Br$_{3}$CdCl$_{3}$Cs$_{2}$Pb [Pmmm, #47]
functional: TPSS
remark: doubtful: it includes the strain energy of another functional's geometry
mixing energy relative to Cs$_{2}$PbCdBr$_{6}$ and Cs$_{2}$PbCdCl$_{6}$ in the P4/mmm structure: -2.604 meV atom⁻¹